Calculated properties

With LAK + Landauer transport, we obtain for the hcp Ru (10-13)[1-210] symmetrical tilt grain boundary containing O (interstitial segregant, 2.25 atoms/nm² of boundary) (remark: the same calculation in r2SCAN missed its lab check on pure metals' clean boundaries; may not be converged) a specific resistance added to the clean boundary's of 0.104 fΩ m², a specific resistance of 0.423 fΩ m², a mean electron reflection probability of 42.7 % and a Landauer conductance per area of 1.010 ×10¹⁵ S/m².
Calculations on interstitial H at the asymmetric 52.2° grain boundary (3 -4 0)/(2 -11 10) (Σ75) in fcc Cu (site ranked 2 of 151 from the most stable by a learned potential, 1.04 solute atoms per nm²) with r2SCAN + Landauer transport (remark: this method missed its lab check on pure metals' clean boundaries) yield a specific resistance added to the clean boundary's of 0.027 fΩ m², a specific resistance of 0.222 fΩ m², a mean electron reflection probability of 20.6 % and a Landauer conductance per area of 0.9272 ×10¹⁵ S/m².
Calculations on N interstitial at the asymmetric Σ75 (3 -4 0)/(2 -11 10) grain boundary in bcc Mo (52.2°) (rank 18 among 147 sites, lowest MLIP energy first, solute density 0.67 nm⁻²) with PBEsol + Landauer transport (remark: the same calculation in r2SCAN missed its lab check on pure metals' clean boundaries) yield a specific resistance added to the clean boundary's of 0.034 fΩ m², a specific resistance of 0.940 fΩ m², a mean electron reflection probability (incident from the (3 -4 0) grain) of 53.7 %, a mean electron reflection probability (incident from the (2 -11 10) grain) of 53.0 % and a Landauer conductance per area of 0.5674 ×10¹⁵ S/m².